formula & space group & system & theory & remark & result \\
\hline
am-InGaZnO$_4$ & - & In atom (with a share of the trapped electrons; neighbours O at 2.10, 2.11, 2.23 and 2.36 Å; nearest metal In at 2.70 Å; 1.76 Å from the defect) at an O vacancy (charge 0; the missing O was bonded to 2 In and 1 Zn; nearest metals In at 1.8 Å, In at 1.8 Å, Zn at 2.9 Å, Zn at 3.4 Å and Ga at 3.6 Å) & HSE06 ΔSCF on r²SCAN geometries & not checked against measurements; a learned potential made the glass & core-level In 3d binding-energy shift (relative to its element's mean in the defect-free film) -0.54 eV \\
bixbyite indium oxide & No. 206 & $\mathrm{O_{i}}$–$\mathrm{O_{i}}$ pair, charge -2, atom: In with 7 O at 2.14 to 2.27 Å, 2.1 Å from the defect & PBEsol ΔSCF on r²SCAN geometries & such values missed their lab check, which had only other elements & core-level In 3d binding-energy shift (relative to the same site in the perfect crystal) -0.45 eV; core-level In 3d binding-energy shift (relative to the mean over In's sites in the perfect crystal) -0.44 eV \\